{"formula": "PbFeCl5", "sg": "C2/c", "xc": "r2SCAN+U+rVV10", "formation energy from the elements [eV per atom]": -1.09}
{"formula": "ScSnTe3", "sg": "P21/m", "xc": "r2SCAN+rVV10", "formation energy from the elements [eV per atom]": -0.79}
{"formula": "PuNpLi₂N₄", "sg": "I4̄m2, No. 119", "xc": "r2SCAN meta-GGA", "formation energy from the elements [eV per atom]": -1.24}
{"formula": "NbNaOCl₄", "sg": "C2, No. 5", "xc": "r2SCAN+rVV10", "formation energy from the elements [eV per atom]": -2.01}
{"formula": "CuFe₄Mo", "sg": "F4̄3m, No. 216", "xc": "r2SCAN meta-GGA", "formation energy from the elements [eV per atom]": 0.22}
{"formula": "SnTiRbCl₆", "sg": "C2, No. 5", "xc": "r2SCAN+U+rVV10", "formation energy from the elements [eV per atom]": -1.71}
{"formula": "RhW₃Ta₄", "sg": "Pmmm, No. 47", "xc": "r2SCAN meta-GGA", "formation energy from the elements [eV per atom]": -0.22}
{"formula": "Ga₁₂NiDy₄", "sg": "Im3̄m, No. 229", "xc": "r2SCAN meta-GGA", "formation energy from the elements [eV per atom]": -0.61}
{"formula": "Hf₃CaN₄", "sg": "P6₃/mmc, No. 194", "xc": "r2SCAN meta-GGA", "formation energy from the elements [eV per atom]": -1.85}
{"formula": "Fr₂Sb₃", "sg": "Fmmm, No. 69", "xc": "r2SCAN+rVV10", "formation energy from the elements [eV per atom]": -0.45}
{"formula": "Li5VO4F", "sg": "Cc", "xc": "r2SCAN+U", "formation energy from the elements [eV per atom]": -2.44}
{"formula": "PdK₂S₈O₂₆", "sg": "P1̄, No. 2", "xc": "r2SCAN meta-GGA", "formation energy from the elements [eV per atom]": -1.34}